At the PBE level, TaNbO5 (space group Pmc21) (+3% biaxial strain in the (010) plane, other dimensions held) (remark: doubtful) shows an orientationally averaged effective hole mass (harmonic average) of 5.446 m0.
According to PBEsol, rhombohedral BiInC3N6 (space group #161) has an orientationally averaged effective hole mass (harmonic average) of 2.355 m0.
According to PBEsol+D3(BJ), Bi2Sb2Se3STe2 (space group Cm) (remark: doubtful) has an orientationally averaged effective hole mass (harmonic average) of 0.145 m0.
At the PBE+D3 level, orthorhombic silicon(IV) selenide (space group #72) (-3.6% uniaxial strain along [001], other dimensions held) shows an orientationally averaged effective hole mass (harmonic average) of 1.389 m0, a strain energy E_s of 10.52 meV atom⁻¹ and a σ (uniaxial, tension positive) of -3.241 GPa.